DFT results

MgCp2 adsorbed on bare rutile TiO2(110), coverage 0.87 × 10¹⁴ cm⁻², molecular state / RPBE-D3//r2SCAN+rVV10 (remark: not checked against measurements; partly dissociated, with a bond stretched by over 18%; depends on the slab's thickness) / adsorption energy, defined as E(adsorbate/surface) − E(surface) − E(free adsorbate): -1.61 eV